Calculated properties

Crystal & Symmetry & System & Theory & Calculated band gap [eV] & measured \\
\hline
Ag2SnS2Te & Cmc21 & +1% uniaxial strain along [100] & HSE06 & 1.21 & - \\
MnSe & R-3m & - & HSE03 & 2.04 & MnSe (NaCl type, Fm-3m): band gap = 2.5 eV \\
tantalum gold antimonide TaAu₆Sb & P4/mmm & fixed TaPd₆Sb cell & HSE06 & 0.00 & - \\
Na₄Y₂ScInS₈ & C2/m & biaxial ε_∥ = +2%, (100) plane & r²SCAN & 1.63 & - \\
KMgSbBr₂Cl₄ & C2 & - & PBEsol & 3.18 & - \\
Sr₄Ga₆O₁₂S & I4̄3m & - & DD-RSH-CAM & 5.34 & - \\
Rb₂ZrI₃Br₃ & R3̄m & external pressure of 1 GPa & HSE06 & 2.78 & - \\
Cs3Nb2S11 & C2/c & - & AM05 & 1.52 & - \\
calcium platinum oxide Ca₂PtO₄ & Cmmm & external pressure of 12 GPa & HSE06 & 3.18 & - \\
TaNbW2Co8 & P3m1 & -1.5% uniaxial strain along [1-100] & HISS+SOC & 0.00 & - \\
AsCl₅ & C2/m & - & GW (G0W0 from r2SCAN) & 3.11 & - \\
calcium iridium aluminum silicide CaIrAl₄Si₂ & P4/mmm & strained +2.4% in shear between [100] and [001] & HSE12 & 0.00 & - \\
Ga₄Al₂AsSb₅ & C2 & (001) plane strained biaxially by +1%, remaining dimensions unchanged & M06-2X & 3.26 & - \\
Ag₆Si₂O₇ & P2/c & +3% [010] uniaxial strain, lateral dimensions fixed & GW (G0W0 from PBEsol) & 1.11 & - \\
Co6BSiGe & P-6 & spins ferromagnetic & PBEsol+SOC & 0.00 & - \\
Rb₂MoOCl₅ & I4mm & biaxial ε_∥ = +2%, (110) plane & HSE06 & 2.67 & - \\
Zr6RuRh & I4/mmm & -3.6% biaxial strain in the (001) plane, other dimensions held & HSE06 & 0.00 & - \\
hafnium zirconium cadmium carbide HfZrCdC & Amm2 & strained +1.12% in shear between [100] and [010] & r²SCAN & 0.00 & - \\
bismuth aluminum chloride BiAlCl₆ & R3̄ & - & RS-DDH & 4.77 & - \\
intermetallic La₁₂Sn₃Al & P4/mmm & fixed La₁₂Zn₃Al cell & HSE06 & 0.00 & - \\
barium oxide Ba₄O₃ & R3̄m & external pressure of 1 GPa & SCAN+rVV10 & 0.00 & - \\
tungsten carbide W₃C & Pnma & - & MS-PBEl & 0.00 & - \\
CoSnO3 & R-3 & -2% uniaxial strain along [0001] & HSE06 & 2.73 & - \\
YSO & P1 & - & BLYP & 1.91 & - \\
intermetallic Co₄Au₅ & I4/mmm & ISPIN = 1 & LDA (VWN) & 0.00 & - \\
InAlPAs & P3m1 & - & SCAN+rVV10 & 1.25 & - \\
C₄H₅BrClN₃ & P1̄ & external pressure of 1.5 GPa & HISS & 3.68 & - \\
zinc mercury telluride ZnHg₂Te₃ & Cmc2₁ & fixed CdHg₂Te₃ cell & r2SCANh & 0.46 & - \\
intermetallic SmPt₂Zn₂ & P4/mmm & biaxial ε_∥ = +0.8%, (110) plane & PBEsol+U+SOC & 0.00 & - \\
C₁₀H₁₀O₄Se₂ & P1̄ & - & LDA & 2.51 & - \\
hafnium zirconium platinum sulfide HfZrPtS₆ & Cm & - & HISS & 2.26 & - \\
ZrVS₃Se & Pm & +1.5% [010] uniaxial strain, lateral dimensions fixed & MS-B86bl & 0.00 & - \\